| formula | space group | case | method | result |
|---|---|---|---|---|
| Y5Al2Sb | I4/mcm | 121Sb Mössbauer effect | r²SCAN | chemical isomer shift of antimony with respect to InSb 1.73 mm/s; quadrupole coupling eQV_zz at the Sb site -0.63 mm/s; EFG tensor eigenvalue Vzz for Sb 1.43 ×10²¹ V/m²; quadrupole asymmetry parameter for antimony 0.00 |
| Ra2MnB6O12 | R-3 | - | r²SCAN+U | absolute local spin moment on Mn including SOC 4.33 μB; spin contribution to the total magnetic moment with SOC 5.00 μB per formula unit |
| MgIn2Al | P4mm | - | r²SCAN | CIELAB lightness L* 96; CIE 1976 a* coordinate 0.00; color parameter b* 0.00; chroma C* 0.00 |
| Ti2Pd5Pt5 | C2/m | - | r²SCAN | reflectance at 450 nm 68 %; reflectance at 550 nm 66 %; reflectance at 633 nm 65 %; reflectance at 650 nm 65 % |
| Pt2AuSi4 | R-3m | - | r²SCAN | Re(ε) at 633 nm -3.1; absorptive part ε2 of the complex permittivity for 633 nm light 18 |
| KLaTe2 | R-3m | - | r²SCAN+rVV10 | magnitude of the La quadrupole coupling constant 8.35 MHz; maximum lanthanum nuclear quadrupole resonance (NQR) frequency 1.79 MHz; EFG tensor eigenvalue Vzz for Te 0.29 ×10²¹ V/m²; quadrupole asymmetry parameter for tellurium 0.00 |
| MnZrSnSe3 | Cmcm | - | r²SCAN+rVV10 | magnetic moment per atom 0.00 μ_B/atom |
| ZrNiSi3 | Cmmm | - | r²SCAN | elastic stiffness C11 272 GPa; elastic stiffness C12 109 GPa; elastic stiffness C13 70.2 GPa; elastic stiffness C22 367 GPa; elastic stiffness C23 92.5 GPa; elastic stiffness C33 256 GPa |
| Rb3Ce2MgS6 | C2/m | - | r²SCAN+rVV10 | Ce 5d contribution to N(EF) in states per eV per Ce atom 0.006; Ce 4f contribution to N(EF) in states per eV per Ce atom 5.24; S 3p contribution to N(EF) in states per eV per S atom 0.003 |
| La5NiFe4O15 | C2/m | - | r²SCAN+U | La 5d contribution to N(EF) in states per eV per La atom 0.001; La 4f contribution to N(EF) in states per eV per La atom 0.001; Ni 3d contribution to N(EF) in states per eV per Ni atom 0.10; Fe 3d contribution to N(EF) in states per eV per Fe atom 0.022; O 2p contribution to N(EF) in states per eV per O atom 0.038 |
| Ba2CuZn6Al | R-3m | - | r²SCAN | Ba 5d contribution to N(EF) in states per eV per Ba atom 0.87; Cu 3d contribution to N(EF) in states per eV per Cu atom 0.087; Zn 3d contribution to N(EF) in states per eV per Zn atom 0.009; Al 3p contribution to N(EF) in states per eV per Al atom 0.55 |
| gold dichloride | P-1 | - | r²SCAN+rVV10 | bulk modulus B0 19 GPa |
| C14H10Br2CoN2S2 | P2/c | - | r²SCAN+rVV10 | mean Bader charge on nitrogen atoms -1.33 e; mean Bader charge on hydrogen atoms 0.09 e; mean Bader charge on cobalt atoms 1.13 e; mean Bader charge on carbon atoms 0.08 e; mean Bader charge on sulfur atoms 0.37 e; mean Bader charge on bromine atoms -0.62 e |
| Fe2Ni | Cmcm | - | r²SCAN | magnetic moment per atom 2.19 μ_B/atom |
| CaLaZn4 | Imm2 | - | r²SCAN | (ρλ)_max (worst transport axis) 18.1 ×10⁻¹⁶ Ω m² |
| Sr4Pd3Ag | Pmm2 | - | r²SCAN | mean Bader charge on strontium atoms 1.30 e; mean Bader charge on palladium atoms -1.38 e; mean Bader charge on silver atoms -1.08 e |
| CsCuMn2Cl8 | P-3 | - | r²SCAN+U+rVV10 | EFG tensor eigenvalue Vzz for Cs 2.62 ×10²¹ V/m²; quadrupole asymmetry parameter for cesium 0.00; magnitude of the Cs quadrupole coupling constant 0.217 MHz; maximum cesium nuclear quadrupole resonance (NQR) frequency 0.047 MHz; EFG tensor eigenvalue Vzz for Cu -0.44 ×10²¹ V/m²; quadrupole asymmetry parameter for copper 0.00 |
| BaLaCu2Ge2 | P-3m1 | - | r²SCAN | EFG tensor eigenvalue Vzz for Ge -4.74 ×10²¹ V/m²; quadrupole asymmetry parameter for germanium 0.00; magnitude of the Ge quadrupole coupling constant 22.5 MHz; maximum germanium nuclear quadrupole resonance (NQR) frequency 3.74 MHz |
| LaGa2Al6 | P4/mmm | - | r²SCAN | (ρλ)_max (worst transport axis) 15.5 ×10⁻¹⁶ Ω m² |
| BaSrAsH | P6_3mc | - | r²SCAN+rVV10 | formation enthalpy -1.05 eV per atom |
| YPt2Zn3 | Immm | - | r²SCAN | DOS at EF with SOC 0.35 per eV per atom; E_coh (SOC) 3.81 eV per atom |
| wurtz-kesterite Ag2ZnSiS4 | - | - | r²SCAN | bulk modulus B0 67 GPa |
| V3Zn2 | I4/mmm | - | r²SCAN | smallest vanadium–vanadium separation d_min 2.56 Å; smallest zinc–zinc separation d_min 2.56 Å |
| GdAu3Al7 | R-3c | 155Gd Mössbauer spectrum | r²SCAN | Gd isomer shift relative to the SmPd3 source 0.59 mm/s; quadrupole coupling eQV_zz at the Gd site 1.53 mm/s; EFG tensor eigenvalue Vzz for Gd 3.48 ×10²¹ V/m²; quadrupole asymmetry parameter for gadolinium 0.03 |
| BaMoOF4 | Pbcm | - | r²SCAN+U | magnetic moment per atom 0.29 μ_B/atom |
| Sc2IrIn | P4/mmm | - | r²SCAN | CIELAB lightness L* 76; CIE 1976 a* coordinate 2; color parameter b* 4; chroma C* 4 |
| LiBa2GaSe4 | P21/m | - | r²SCAN+rVV10 | magnitude of the Ga quadrupole coupling constant 5.22 MHz; maximum gallium nuclear quadrupole resonance (NQR) frequency 2.76 MHz |
| AcRhAsN | P4/nmm | - | HSE06 | theoretical band gap 0.00 eV |
| hexagonal BaFeO3 | - | - | r²SCAN+U | mean atoms-in-molecules (AIM) basin volume for Ba 20.9 Å^3; mean atoms-in-molecules (AIM) basin volume for Fe 6.9 Å^3; mean atoms-in-molecules (AIM) basin volume for O 12.1 Å^3 |
| Rh8SbTe2 | Immm | - | r²SCAN | 5s-projected electron count per Te site in the occupied bands 1.6; Te 5s-band center vs. EF (occupied states) -13.35 eV; 5p-projected electron count per Te site in the occupied bands 3.8; Te 5p-band center vs. EF (occupied states) -5.60 eV |
| RbMnThS3 | Cmcm | - | r²SCAN+rVV10 | net magnetization 0.29 T; spin polarization ratio at the Fermi level -100 % |
| Rb3CrNp3Se8 | R-3m | 237Np Mössbauer effect | r²SCAN+rVV10 | chemical isomer shift of neptunium with respect to NpAl2 12 mm/s |